Within r²SCAN+rVV10, (0001)-oriented wurtzite Al0.67Sc0.33N between shorted (110)-oriented molybdenum electrodes (8 cation planes thick, ordered alloy with zigzag chains of the rarer cation, bcc Mo strained to fit the film, abrupt single-domain model, with Al in place of all the outermost cations at its top interface, polarized away from the top interface, at the interface that the polarization points away from) (remark: not checked against measurements) is found to have a N(film)–Mo(electrode) contacts per unit interface area of 20.5 per nm², a minimum distance between N in the film and Mo in the electrode of 2.18 Å, an avg. contact length, film N to electrode Mo of 2.39 Å, an Al(film)–Mo(electrode) contacts per unit interface area of 22.9 per nm², a minimum distance between Al in the film and Mo in the electrode of 2.63 Å and an avg. contact length, film Al to electrode Mo of 2.92 Å.